With RPBE//rev-vdW-DF2, we obtain for the surface step RuHF4* + H* → RuF4* + H2* on the (0001) face of ruthenium (remark: the saddle has no imaginary mode on a rigid slab) an energy barrier measured from the isolated adsorbed reactants of 0.95 eV.